{"formula": "F-43m ZnSe with [Ga_Zn] = 1.4×10²¹ cm⁻³ (6.25% of Zn sites)", "case": "periodic array of neutral dopants, at the undoped r2SCAN lattice, no spin-orbit coupling", "xc": "r2SCAN meta-GGA", "remark": "not checked against measurements; its carriers are neither clearly free nor bound", "mean energy of the minority-spin Ga s level in the conduction band (above the valence band edge) [eV]": 2.58, "bottom of the minority-spin Ga s level in the conduction band (above the valence band edge) [eV]": 2.36, "top of the minority-spin Ga s level in the conduction band (above the valence band edge) [eV]": 2.66, "filling of the minority-spin Ga s level in the conduction band [%]": 0.0, "share on Ga of the minority-spin Ga s level in the conduction band [%]": 35}